Calculated properties

## Si7Ge3Sn4 (R3m, No. 160), at p = 1.5 GPa
DFT (PBEsol) results
remark: doubtful
density of states within about 0.4 eV of the Fermi energy: 0.136 states/eV per atom

## CoNi3Sn8 (P4/mmm, No. 123)
LDA (VWN) results
density of states within about 0.4 eV of the Fermi energy: 0.411 states/eV per atom

## Li8WO6 (R-3, No. 148), -1.5% isotropic strain within the (0001) plane
DFT (r2SCAN) results
remark: doubtful
density of states within about 0.4 eV of the Fermi energy: 0.427 states/eV per atom

## SrNiO2 (Pnma, No. 62)
DFT (PBE) results
density of states within about 0.4 eV of the Fermi energy: 0.456 states/eV per atom
spin polarization P close to the Fermi level: -40.17 %
largest local magnetic moment (spin contribution): 1.105 μB

## AuInSn (Amm2, No. 38)
DFT (LDA) results
density of states within about 0.4 eV of the Fermi energy: 0.391 states/eV per atom

## Pd6Si2Ge (P-6, No. 174)
DFT (PBE) results
density of states within about 0.4 eV of the Fermi energy: 0.210 states/eV per atom

## Nb2S3Te (Imm2)
optB88-vdW results
density of states within about 0.4 eV of the Fermi energy: 0.691 states/eV per atom

## CaMnSnO4 (Imma), +3% uniaxial strain along [100], other dimensions held
DFT (LDA) results
remark: doubtful
density of states within about 0.4 eV of the Fermi energy: 0.159 states/eV per atom
spin polarization P close to the Fermi level: 58.52 %

## Ti3W3Al2C4 (P3m1), on the lattice of Zr3W3Al2C4
vdW-DF-cx results
density of states within about 0.4 eV of the Fermi energy: 0.467 states/eV per atom

## NbZrO4 (Pmn21, No. 31)
DFT (PBE) results
density of states within about 0.4 eV of the Fermi energy: 0.402 states/eV per atom

## RuCo (R-3m, No. 166)
DFT (LDA) results
density of states within about 0.4 eV of the Fermi energy: 1.459 states/eV per atom
largest local magnetic moment (spin contribution): 1.071 μB

## Ta6NbC7 (Immm, No. 71), -1% isotropic strain within the (010) plane
DFT (r2SCAN) results
density of states within about 0.4 eV of the Fermi energy: 0.301 states/eV per atom
strain energy: 6.161 meV/atom
direction-averaged in-plane stress σip (positive for tension): -9.148 GPa

## Mo3ReS4Se4 (Pm, No. 6), -2.4% isotropic strain within the (001) plane
r2SCAN+D3(BJ) results
density of states within about 0.4 eV of the Fermi energy: 0.212 states/eV per atom
strain energy: 15.17 meV/atom
direction-averaged in-plane stress σip (positive for tension): -5.478 GPa

## CuGe2N3 (Cmc21, No. 36), (001) biaxial strain, ε∥ = -2.4%, ε⊥ = 0
DFT (PBE) results
density of states within about 0.4 eV of the Fermi energy: 0.030 states/eV per atom
strain energy: 17.89 meV/atom
direction-averaged in-plane stress σip (positive for tension): -10.00 GPa

## ordered ZrSe1.5Te0.5 (P-3m1, No. 164)
DFT (r2SCAN) results
density of states within about 0.4 eV of the Fermi energy: 0.143 states/eV per atom

## Pt5Co3Al8 (Pmmm, No. 47)
DFT (r2SCAN) results
density of states within about 0.4 eV of the Fermi energy: 0.281 states/eV per atom
spin polarization P close to the Fermi level: 13.63 %
largest local magnetic moment (spin contribution): 1.292 μB

## HfTa2Nb2C5 (P-1), P-1 order
r2SCAN+SOC results
density of states within about 0.4 eV of the Fermi energy: 0.293 states/eV per atom

## ZrFe6Ge6 (P6/mmm, No. 191), spin polarisation off
DFT (PBE) results
remark: doubtful
density of states within about 0.4 eV of the Fermi energy: 1.443 states/eV per atom

## RuCoNi2Si8 (P2/m), -1% biaxial strain in the (001) plane
DFT (PBE) results
density of states within about 0.4 eV of the Fermi energy: 0.251 states/eV per atom

## pentaniobium trisilicide (Nb5Si3) (I4/mcm, No. 140), (001) biaxial strain, ε∥ = +3%, ε⊥ = 0
DFT (PBEsol) results
density of states within about 0.4 eV of the Fermi energy: 0.457 states/eV per atom
strain energy: 41.01 meV/atom
direction-averaged in-plane stress σip (positive for tension): 13.18 GPa

## W3NbS7Se (P3m1, No. 156)
GFN1-xTB (tight binding) results
density of states within about 0.4 eV of the Fermi energy: 0.247 states/eV per atom

## pyrite-type platinum diantimonide (Pa-3, No. 205)
DFT (r2SCAN) results
density of states within about 0.4 eV of the Fermi energy: 0.138 states/eV per atom

## La2NiTi3O10 (I-4m2, No. 119), +1.5% isotropic strain within the (110) plane
DFT (PBEsol) results
density of states within about 0.4 eV of the Fermi energy: 0.176 states/eV per atom
strain energy: 4.020 meV/atom
direction-averaged in-plane stress σip (positive for tension): 3.954 GPa

## Fe3NiB2 (Cmcm, No. 63), +2% isotropic strain within the (001) plane
WC results
density of states within about 0.4 eV of the Fermi energy: 0.780 states/eV per atom
spin polarization P close to the Fermi level: -13.96 %
largest local magnetic moment (spin contribution): 2.091 μB